{"formula": "corundum-type diindium trioxide", "sg": "R3̄c, #167", "case": "-3% uniaxial strain along [1-100]", "xc": "PBEsol", "mean electron mass [m_e]": 0.16, "measured": "unstrained In2O3 (cubic, Ia-3): electron mass = 0.3 m_e"}